DFT results

When Cu4 Ge1 Se6 Ti1 in Cm is calculated with PBEsol (remark: doubtful: it relaxed to a cell whose proportions differ from the given one's by over 8%), the E_mix (ref. Cu2GeSe3 and Cu2TiSe3, both Imm2) is 1.448 meV/atom.